Calculated properties

When a Hf atom (bonded to 4 Cl, and to 2 Si and 2 Ti of the surface) of intact adsorbed HfCl4 on clean (001) face of TiSi2 in the C54 structure (coverage 0.64 per nm²) is calculated with r2SCAN ΔSCF on r2SCAN+rVV10 geometries (remark: not checked against measurements; the thin slab distorts; the surface is metastable, as it has a lower form; partly dissociated, with a bond stretched by over 18%; less sure for a transition metal in a compound), the Hf 4f7/2 binding energy shift relative to Hf bonded to 4 Cl in gas-phase HfCl4, with the work function of the adsorbate-free surface added is -5.27 eV, the Hf 4f7/2 BE shift due to initial-state effects, relative to Hf with bonds to 4 Cl in HfCl4 vapor, with the adsorbate-free surface's WF added is -2.17 eV and the relaxation contribution to the Hf 4f7/2 chemical shift relative to Hf bonded to 4 Cl in the free HfCl4 molecule, after addition of the adsorbate-free substrate's work function is -3.10 eV.
We ran PBEsol ΔSCF on r2SCAN+rVV10 geometries on a surface Hf atom (bonded to 6 O, and to N of the adsorbate; 3.2 Å below the adsorbate-free surface's top heavy atom) beside intact adsorbed imidazole on amorphous HfO2 bearing 6.7 OH groups per square nanometer (coverage 0.84 per nm²) (remark: its lab check passed, but had no case like this; one small patch, and a learned potential made the glass; less sure for a transition metal in a compound) and found that its Hf 4f7/2 BE shift from the substrate signal is 0.23 eV.
When a Hf atom (in C8H25HfN4; bonded to 4 N, and to O of the surface) of reacted Hf(NMe2)4 (turned into C8H25HfN4 (with H from the slab, on O)) on Si3N4(0001) (β phase, OH: 6.0 nm⁻², NH: 6.0 nm⁻²) (coverage 0.67 per nm²) is calculated with HSE06 ΔSCF on r2SCAN+rVV10 geometries (remark: not checked against measurements; the surface is metastable, as it has a lower form; other products may be lower; less sure for a transition metal in a compound), the ΔBE(Hf 4f7/2) vs. Hf bound to 4 N in Hf(NMe2)4(g) is 0.48 eV.
When a Hf atom (in C6H17HfN2Se; bonded to 2 N and Se, and to 2 O of the surface) of the adsorbed product of the step O-Hf(NEtMe)3* + H2Se → O-Hf(NEtMe)2(SeH)* + HNEtMe (earlier: Hf(NEtMe)4 binds at O-H and loses NEtMe as HNEtMe) on SiO2(101) (α-cristobalite, single SiOH: 4.9 nm⁻²) (coverage 0.61 per nm²) is calculated with PBEsol ΔSCF on r2SCAN+rVV10 geometries (remark: not checked against measurements; the product may have lower forms; less sure for a transition metal in a compound), the Hf 4f7/2 BE shift (ref. Hf bound to 4 N in gaseous TEMAH) is 0.85 eV.